[r2SCAN + T-matrix and Boltzmann transport] 3C-SiC in #216, vacancy on the Si sublattice, charge state +2, free-carrier scattering neglected (remark: this method missed its lab check on dopants that give free carriers; the defect's scattering is probably a little low; may not be converged in the phonon mesh; the change in the bonds probably reaches beyond the atoms calculated; rough, as it's largely extrapolated to long waves; rough, as its electronic state depends on the k-points; a lower structure may have been missed; this charge state may not be the stable one): lattice thermal conductivity at 300 K for a defect concentration of 1 × 10²¹ cm⁻³ = 63.2 W/(m K)
[LAK + Boltzmann transport with a constant mean free path] Au3Cd5 in I4/mcm, r2SCAN structure (remark: the same calculation in r2SCAN missed its lab check): Hall carrier concentration nH at 295 K (from the magnitude of the mean RH) = 1.04 ×10²² cm⁻³, Hall mobility per nm of mean free path at 295 K = 2.64 cm² V⁻¹ s⁻¹
[ωB97M-V//ωB97X-D3(BJ)] the gas-phase dissociative ionization e⁻ + AgCp → Ag⁺ + Cp + 2 e⁻ (remark: not checked against measurements): thermochemical threshold at 0 K = 8.83 eV
[dielectric-dependent range-separated hybrid r2SCAN] vacancy of Zr in free-standing monolayer ZrNCl (β): stable charge state at midgap Fermi level = 0.00 e, most positive stable charge state = 2 e, stable charge state, min. = -2 e
[r2SCAN+rVV10] β-Si₃N₄(0001) slab capped with 6.0 NH₂/nm² and 6.0 NH/nm², etch step (*N)2(*NH)SiCl + HF(g) → (*N)2(*NH)SiF + HCl(g) (HF replacing Cl), cell area 1.50 nm² (remark: not checked against measurements): adsorption energy ΔE_ads of the unreacted species (more negative = more strongly bound) = -0.52 eV, ΔE_rxn with reactants and products at infinite separation = -0.58 eV, reaction energy ΔEr (free reactants to adsorbed products, desorption excluded) = -0.96 eV, energy required to desorb the volatile reaction product = 0.38 eV
[optB88-vdW//rev-vdW-DF2] reaction Ni(iPr-dad)2* → Ni(iPr-dad)* + iPr-dad* on Ni-terminated δ-Ni2Si(100) (axes b < a < c), iPr-dad: 1,4-diisopropyl-1,4-diazabutadiene (remark: this method puts whole depositions too far uphill): energy change of the surface reaction, each species adsorbed on its own = -2.04 eV
[B2GP-PLYP-D3(BJ)//ωB97X-D3(BJ)] dissociative electron capture by gaseous MoCl(OH) to give Mo(OH) + Cl⁻ (remark: not checked against measurements): thermochemical threshold at 0 K = 0.77 eV
[PBE0-D3(BJ)] gaseous Mo(O)H4: dipole moment μ = 2.17 D, highest occupied molecular orbital (HOMO) energy = -8.56 eV, computed HOMO-LUMO energy gap = 5.24 eV, ZPVE = 83.0 kJ mol⁻¹, standard absolute molar entropy, 298 K = 269 J/(mol K), wavenumber of the strongest IR-active mode in the harmonic approximation = 1885 cm⁻¹
[LAK on r2SCAN geometries] non-crystalline InGaZnO₄ formed by cooling at 3 kelvin per picosecond, O atom (bonded to 1 Ga and 3 Zn at 1.95 to 2.18 Å), defect-free quenched configuration #2 (remark: such values missed their lab check; a learned potential made the glass): oxygen-17 quadrupolar coupling C_Q = -2.79 MHz
[r2SCAN+rVV10//rev-vdW-DF2] AlH(CH₃)Cl adsorbate on the Al/Ir-terminated IrAl(110) facet (remark: the same calculation in rev-vdW-DF2 missed its lab check on binding energies; a bond is so stretched that an adsorbate may be little more than its pieces): Gibbs free energy change on adsorption (harmonic) at 200 °C and 10 Pa = -2.10 eV, Gibbs free energy change on adsorption (harmonic) at 300 °C and 10 Pa = -1.83 eV, Gibbs free energy change on adsorption (harmonic) at 400 °C and 10 Pa = -1.57 eV
[ωB97M-V/SMD//B3LYP-D4] aqueous-phase F⁻ attack that cleaves the Si–N bond of the SiN_x model cluster Si(NH₂)₃-NHSiF₃, 3 extra explicit H2O, [etchant] = 1 M, associative pathway (remark: this method missed its lab check; the change with temperature is unreliable; ωB97M-V's Si-N barriers are far below those from measured etch rates): Δ‡G at 80 °C (greatest increase from the reactants or any preceding local minimum) = 90.2 kJ mol⁻¹, log₁₀(k_TST/s⁻¹) per bond (80 °C, [etchant] = 1 M) = -0.5
[transition-state theory on rev-vdW-DF2//r2SCAN+rVV10] fluorinated m-HfO₂(1̄11), F areal density 18.3 × 10¹⁴ cm⁻², ligand transfer F* + BBr3 → Br* + BFBr2, which hands Br to a top Hf atom (originally bonded to 5 F and 3 O), 1.31 nm² supercell (remark: r2SCAN+rVV10 missed its lab check on barriers; a lower path may exist; a surface atom is also pulled from its site; the starting site has a lower form; the surface is metastable, as it has a lower form): log10 of the rate per vacant site in s⁻¹ for barrier crossing from the gas phase, 1 Torr and 150 °C = -4.7, log10 of the rate per vacant site in s⁻¹ for barrier crossing from the gas phase, 1 Torr and 250 °C = -3.6, log10 of the rate per vacant site in s⁻¹ for barrier crossing from the gas phase, 1 Torr and 350 °C = -2.9, log10 of the unimolecular rate constant in s⁻¹ at 150 °C, adsorbed state to transition state = 3.5, log10 of the unimolecular rate constant in s⁻¹ at 250 °C, adsorbed state to transition state = 5.2, log10 of the unimolecular rate constant in s⁻¹ at 350 °C, adsorbed state to transition state = 6.3